Simulation summary

* c-Si, Au$_{Si}$ center, defect charge of -1: r2SCAN (remark: rough, as its electronic state depends on the k-points) d_Au–Si (3 nearest Si) 2.38 Å, separation between gold and its 4th closest neighboring silicon atom 2.39 Å
* 4H-SiC, Au$_{C}$ center, polytype 4H, h site of the C sublattice, defect charge +3: PBEsol (remark: from a small supercell, whose images affect the defect strongly) d_Au–Si (3 nearest Si) 2.29 Å, force constant k of the Au–Si stretch (3 nearest Si atoms) 11.7 eV/Å², separation between gold and its 4th closest neighboring silicon atom 2.31 Å, bond-stretching force constant k between Au and its 4th closest Si atom 10.8 eV/Å²